Simulation summary

ikunolite (Bi4S3) in #166 / r²SCAN+rVV10 / rms displacement at 298 K (Bi, c): 0.141 Å / rms displacement at 298 K (Bi, perpendicular to c): 0.119 Å / rms displacement at 298 K (S, c): 0.121 Å / rms displacement at 298 K (S, perpendicular to c): 0.123 Å
RbNaS in P4/nmm, holes / r²SCAN + spin-orbit coupling / Seebeck coefficient at 600 K (doping 1e+18 per cm³): 761 μV/K / Seebeck coefficient at 600 K (doping 1e+19 per cm³): 563 μV/K / Seebeck coefficient at 600 K (doping 1e+20 per cm³): 368 μV/K / Seebeck coefficient at 600 K (doping 1e+21 per cm³): 194 μV/K